DFT results

NaLiTeCl6 [P-31c, trigonal] / r²SCAN+rVV10 / average Bader volume per Na atom: 9.4 Å^3 / average Bader volume per Li atom: 3.6 Å^3 / average Bader volume per Te atom: 17.1 Å^3 / average Bader volume per Cl atom: 31.6 Å^3
Zr4GeSb [P4/mcc, tetragonal] / r²SCAN / average Bader volume per Zr atom: 19.5 Å^3 / average Bader volume per Ge atom: 23.1 Å^3 / average Bader volume per Sb atom: 27.1 Å^3
KAc2UO6 [Pnnm, orthorhombic] / r²SCAN+U / average Bader volume per K atom: 20.9 Å^3 / average Bader volume per Ac atom: 23.9 Å^3 / average Bader volume per U atom: 15.8 Å^3 / average Bader volume per O atom: 17.5 Å^3
thiospinel zinc thiochromite / r²SCAN / average Bader volume per Zn atom: 13.4 Å^3 / average Bader volume per Cr atom: 9.6 Å^3 / average Bader volume per S atom: 23.1 Å^3
C8H10O8 [P21/c] / r²SCAN+rVV10 / average Bader volume per C atom: 8.4 Å^3 / average Bader volume per H atom: 2.5 Å^3 / average Bader volume per O atom: 16.3 Å^3
BaHfSe3 [P63/mmc] / r²SCAN+rVV10 / average Bader volume per Ba atom: 28.8 Å^3 / average Bader volume per Hf atom: 12.8 Å^3 / average Bader volume per Se atom: 32.8 Å^3
Ba2Zr6PCl17 [I4/m] / r²SCAN+rVV10 / average Bader volume per Ba atom: 27.3 Å^3 / average Bader volume per Zr atom: 13.4 Å^3 / average Bader volume per P atom: 21.8 Å^3 / average Bader volume per Cl atom: 29.3 Å^3
Pd2Au3In2 [C2/m] / r²SCAN / average Bader volume per Pd atom: 17.4 Å^3 / average Bader volume per Au atom: 19.4 Å^3 / average Bader volume per In atom: 15.3 Å^3
TiTaTe4 [P-3m1, trigonal] / r²SCAN+rVV10 / average Bader volume per Ti atom: 10.8 Å^3 / average Bader volume per Ta atom: 15.9 Å^3 / average Bader volume per Te atom: 34.3 Å^3
Ti3W(PO4)6 [R3] / r²SCAN / average Bader volume per Ti atom: 6.7 Å^3 / average Bader volume per W atom: 8.5 Å^3 / average Bader volume per P atom: 2.8 Å^3 / average Bader volume per O atom: 16.0 Å^3
Ti3Pt3Al2 [P6_3/mcm, hexagonal] / r²SCAN / average Bader volume per Ti atom: 11.4 Å^3 / average Bader volume per Pt atom: 26.7 Å^3 / average Bader volume per Al atom: 6.1 Å^3
FrCuUSe3 [Cmcm, orthorhombic] / r²SCAN+rVV10 / average Bader volume per Fr atom: 41.0 Å^3 / average Bader volume per Cu atom: 14.7 Å^3 / average Bader volume per U atom: 20.4 Å^3 / average Bader volume per Se atom: 34.0 Å^3
PdAu6In2 [C2/m, monoclinic] / r²SCAN / average Bader volume per Pd atom: 16.8 Å^3 / average Bader volume per Au atom: 19.0 Å^3 / average Bader volume per In atom: 15.4 Å^3
Pt5Al3 [Pbam, orthorhombic] / r²SCAN / average Bader volume per Pt atom: 20.3 Å^3 / average Bader volume per Al atom: 4.8 Å^3
CdCON2H4Cl2 [P-1, triclinic] / r²SCAN+rVV10 / average Bader volume per Cd atom: 15.6 Å^3 / average Bader volume per C atom: 4.0 Å^3 / average Bader volume per O atom: 16.1 Å^3 / average Bader volume per N atom: 16.9 Å^3 / average Bader volume per H atom: 3.1 Å^3 / average Bader volume per Cl atom: 29.2 Å^3
TlV5S8 [Cm, monoclinic] / r²SCAN / average Bader volume per Tl atom: 26.9 Å^3 / average Bader volume per V atom: 9.5 Å^3 / average Bader volume per S atom: 22.7 Å^3
Sc4NiRu2 [R-3m, rhombohedral] / r²SCAN / average Bader volume per Sc atom: 11.8 Å^3 / average Bader volume per Ni atom: 18.0 Å^3 / average Bader volume per Ru atom: 30.7 Å^3
AgAu14Sn [P4/mmm] / r²SCAN / average Bader volume per Ag atom: 15.4 Å^3 / average Bader volume per Au atom: 18.1 Å^3 / average Bader volume per Sn atom: 16.4 Å^3
ZrH2Cl3 [P6_3/mmc, hexagonal] / r²SCAN+rVV10 / average Bader volume per Zr atom: 13.0 Å^3 / average Bader volume per H atom: 10.4 Å^3 / average Bader volume per Cl atom: 32.4 Å^3
AgZn5 [Amm2, orthorhombic] / r²SCAN / average Bader volume per Ag atom: 17.3 Å^3 / average Bader volume per Zn atom: 14.0 Å^3
Co3Zn22 [C2/m, monoclinic] / r²SCAN / average Bader volume per Co atom: 12.7 Å^3 / average Bader volume per Zn atom: 13.7 Å^3
Cu3NbTe2S2 [Cmm2] / r²SCAN / average Bader volume per Cu atom: 15.3 Å^3 / average Bader volume per Nb atom: 14.3 Å^3 / average Bader volume per Te atom: 36.7 Å^3 / average Bader volume per S atom: 27.1 Å^3
Rb3Ac3ThSe8 [R-3m] / r²SCAN+rVV10 / average Bader volume per Rb atom: 29.8 Å^3 / average Bader volume per Ac atom: 26.4 Å^3 / average Bader volume per Th atom: 22.4 Å^3 / average Bader volume per Se atom: 43.1 Å^3
NbFe6Ge6 [P6/mmm, hexagonal] / r²SCAN / average Bader volume per Nb atom: 15.1 Å^3 / average Bader volume per Fe atom: 11.1 Å^3 / average Bader volume per Ge atom: 15.9 Å^3
HgCdSe2 [R3m] / r²SCAN+rVV10 / average Bader volume per Hg atom: 27.2 Å^3 / average Bader volume per Cd atom: 22.3 Å^3 / average Bader volume per Se atom: 32.6 Å^3
MgAu4Ga [Cmmm, orthorhombic] / r²SCAN / average Bader volume per Mg atom: 5.4 Å^3 / average Bader volume per Au atom: 21.2 Å^3 / average Bader volume per Ga atom: 12.8 Å^3
CuAs2O4 [P42/mbc] / r²SCAN / average Bader volume per Cu atom: 9.3 Å^3 / average Bader volume per As atom: 20.2 Å^3 / average Bader volume per O atom: 13.7 Å^3
Zr2RhCu [Amm2, orthorhombic] / r²SCAN / average Bader volume per Zr atom: 14.8 Å^3 / average Bader volume per Rh atom: 23.3 Å^3 / average Bader volume per Cu atom: 18.9 Å^3
Sc4Rh7P6 [Im-3m, cubic] / r²SCAN / average Bader volume per Sc atom: 9.9 Å^3 / average Bader volume per Rh atom: 16.0 Å^3 / average Bader volume per P atom: 16.3 Å^3
BaMg2P2 [P-3m1, trigonal] / r²SCAN+rVV10 / average Bader volume per Ba atom: 27.3 Å^3 / average Bader volume per Mg atom: 6.8 Å^3 / average Bader volume per P atom: 41.8 Å^3
Ag8TeSe2 [Cm] / r²SCAN / average Bader volume per Ag atom: 18.9 Å^3 / average Bader volume per Te atom: 28.1 Å^3 / average Bader volume per Se atom: 25.5 Å^3
LiZrPdTl [F-43m] / r²SCAN / average Bader volume per Li atom: 3.4 Å^3 / average Bader volume per Zr atom: 16.6 Å^3 / average Bader volume per Pd atom: 23.4 Å^3 / average Bader volume per Tl atom: 26.7 Å^3